DFT results

Crystal, Symmetry, Method, Remark, DOS within ~0.4 eV of EF [states/eV per atom]
Ta4VC5, R-3m, PBE, -, 0.361
ScZr3N, Cmcm, revTPSS, "doubtful: the average over energy may be far from the value at the Fermi level itself, and can even change the other way", 0.692